DFT results

monoclinic MgPb<sub>2</sub>SnSe<sub>4</sub> in C2/m, under 2 GPa pressure by DFT-HSE06 (remark: without LO-TO splitting) => maximum zone-center phonon frequency (no LO-TO splitting) 206 1/cm
Ca2HgO3 in R-3m by PET-OMat-S+D3(BJ) (machine-learned potential) => volume per atom 16 Å³ per atom
orthorhombic ZrZnAl<sub>2</sub> in Cmmm by DFT-r2SCAN => volume per atom 17 Å³ per atom
K5AuO2S in P4/mmm by DFT-r2SCAN => volume per atom 27 Å³ per atom
tetragonal Ba<sub>3</sub>Hf<sub>2</sub>O<sub>7</sub> in I4/mmm, biaxially strained by +1.5% in the (100) plane by DFT-PBEsol => volume per atom 16 Å³ per atom
monoclinic ordered SrLaAgSe<sub>0.5</sub>S<sub>2.5</sub> in Cm by DFT-PBEsol (remark: doubtful) => average electronic part of the relative permittivity 7.181, directionally averaged long-wavelength refractive index 2.680
orthorhombic ordered CrIn<sub>0.5</sub>Ga<sub>0.5</sub>O<sub>4</sub> in Imm2, cell parameters taken from Mo<sub>2</sub>InGaO<sub>8</sub> by HISS (remark: doubtful: the cell isn't fully relaxed) => total magnetic moment per atom 0.2 μ_B/atom
orthorhombic AgCuO<sub>2</sub> in Pmmm by DFT-HSE06 (remark: doubtful: it includes the strain energy of another functional's geometry) => heat of formation -0.2 eV atom⁻¹
tetragonal MgBePb<sub>2</sub>P<sub>4</sub> in I-4 by PET-OMAD-S (machine-learned potential) => volume per atom 23 Å³ per atom
rhombohedral KAlSbH in R3m by DFT-PBEsol (remark: without LO-TO splitting) => maximum zone-center phonon frequency (no LO-TO splitting) 1550 1/cm
tetragonal Ba<sub>4</sub>BiTeSBr in I-4m2 by rev-vdW-DF2 => m<sub>e</sub>* 0.34 mₑ
tetragonal CsLi<sub>2</sub>F<sub>3</sub> in I4/mmm by DFT-r2SCAN => mass density 4.199 g/cm³, nearest-neighbor distance averaged over all atoms 2.128 angstrom, unit-cell parameter a 4.009 angstrom, lattice constant c 10.03 angstrom, average distance from the Cs site to its 22 nearest neighbors 3.209 angstrom
Ru5NiAl6 in P4/mmm by DFT-r2SCAN => heat of formation -0.7 eV atom⁻¹
CsRbLi4Cl6 in C2/m by SCAN => calculated energy gap 6.0 eV
tetragonal NbCo<sub>3</sub>Al<sub>2</sub> in P4/mmm, under 5 GPa pressure by DFT (LDA) => calculated energy gap 0.0 eV
hexagonal La<sub>2</sub>PdCuGe<sub>2</sub> in P-6m2 by SevenNet-0 (machine-learned potential) => lowest optical phonon frequency at Γ (imaginary shown as negative) 36.76 1/cm
tetragonal Ti<sub>2</sub>Mo<sub>2</sub>Rh in I4/mmm by DFT-PBEsol => room-temperature resistivity 14 uOhm cm
rhombohedral PbZn<sub>4</sub>SSe<sub>4</sub> in R3m by vdW-DF3-opt1 => volume per atom 24 Å³ per atom
hexagonal Lu<sub>2</sub>TeSeH<sub>2</sub> in P-6m2, 1:1 superlattice by PET-OMat-S (machine-learned potential) => VRH shear modulus G 54.16 GPa, VRH-averaged elastic modulus E 129.5 GPa, stiffness matrix element C11 132.7 GPa, stiffness matrix element C12 40.24 GPa, stiffness matrix element C13 34.54 GPa, stiffness matrix element C33 154.2 GPa
tetragonal InTiAl<sub>2</sub>Sb<sub>4</sub> in I-4 by r2SCAN+SOC => total magnetic moment per atom 0.1 μ_B/atom
face-centered cubic gold, ε = +1.5% along [111], all other strain components zero by MS0 => ρ<sub>0λ</sub> within the basal plane 8.281 10⁻¹⁶ Ω m², ρλ along the c-axis 8.483 10⁻¹⁶ Ω m², total energy per atom referenced to zero strain 2.499 meV atom⁻¹, uniaxial stress (tension positive) 2.884 GPa
orthorhombic YZrP in Fmmm by DFT-HSE06 => calculated energy gap 0.0 eV
rhombohedral LN in R3c by DFT-HSE06 => lowest optical phonon frequency at Γ (imaginary shown as negative) 154.0 1/cm
cubic CaLaPdZn in F-43m by MACE-MPA-0 (machine-learned potential) => VRH shear modulus G 18.97 GPa, VRH-averaged elastic modulus E 50.15 GPa, stiffness matrix element C11 73.33 GPa, stiffness matrix element C12 33.66 GPa, stiffness matrix element C44 18.42 GPa, ν<sub>H</sub> 0.322